Task: estimate the r2SCAN-D4//ωB97X-D3(BJ) result for the pre-reaction complex of the gas-phase protolysis MoO2(CH3O)Cl + CH3OH → MoO2(CH3O)2 + HCl (spin singlet) (remark: not checked against measurements).
Answer: enthalpy relative to the separated reactants at 298 K -48.0 kJ mol⁻¹

Task: estimate the ωB97M-V//ωB97X-D3(BJ) result for the reactant complex of the gas-phase abstraction Sc(Me-amd)3 + OH → Sc(CH3NC(CH3)NCH2)(Me-amd)2 + H2O (doublet; Me-amd: N,N'-dimethylacetamidinate) (remark: not checked against measurements).
Answer: enthalpy relative to the separated reactants at 298 K -141.4 kJ mol⁻¹